Calculated properties

B2 NiGa (Pm-3m), keeping the NiAl lattice | r2SCAN | density of states within about 0.2 eV of the Fermi energy 0.403 states/eV per atom | Fermi-surface average of vF 7.749 10⁵ m/s | isotropic shear modulus μ (Hill approximation) 53.63 GPa | polycrystalline Young's modulus (Hill) 147.1 GPa | c12 176.7 GPa | max. atomic spin moment ms 0.000 μB